When an O atom (bonded to 2 Ga and 1 Zn; to 1 In, 1 Ga and 1 Zn without the defect; 3.95 Å from the defect) at an O vacancy holding one H (charge -1; as H on metal; the missing O was bonded to 1 In, 1 Ga and 2 Zn; nearest metals Zn at 1.8 Å, In at 2.0 Å, Ga at 2.2 Å, Zn at 2.3 Å and In at 3.4 Å) in amorphous phase of InGaZnO₄ (270 K/ps quench) is calculated with r²SCAN (remark: not checked against measurements; a learned potential made the glass; it may ionize in a larger cell; metals trap two of the electrons, and in HSE06 such forms are almost never as stable as charge +1; includes a lasting rearrangement of the glass; without the cell's charged background, about 0.2 eV higher per unit of positive charge; with the core hole its sign may differ), the O 1s binding energy shift without final-state effects, relative to the O average in the defect-free film is -0.12 eV and the initial-state O 1s core-level binding energy shift relative to the same atom in the defect-free structure is 0.32 eV.